DFT results

An ordered monolayer of the phosphonic acid C4H11O3P (R-PO(OH)2 → RPO3H* + ½ H2, R = butyl) on adsorbate-free Co(0001) surface (4.76 × 10¹⁴ molecules/cm², 1 per cell) was studied in optB88-vdW on rev-vdW-DF2 geometries (remark: not checked against measurements; uncertain by about 0.2 μB), where its change in the ferromagnetic slab's spin moment on coating equals 0.0 μB per molecule.